We ran r²SCAN on an O vacancy in α-beryllium monoxide and found that its metastable ε(-/0) − E_v is 7.71 eV, its metastable ε(2-/-) − E_v is 7.61 eV and its metastable ε(3-/2-) − E_v is 8.11 eV.
We ran r²SCAN on P on Si's site next to P on Si's site in ZrSiO4 (space group I41/amd) and found that its metastable ε(+/2+) − E_v is 4.79 eV, its metastable ε(0/+) − E_v is 4.31 eV, its metastable ε(-/0) − E_v is 5.23 eV, its metastable ε(2-/-) − E_v is 4.70 eV and its metastable ε(3-/2-) − E_v is 5.36 eV.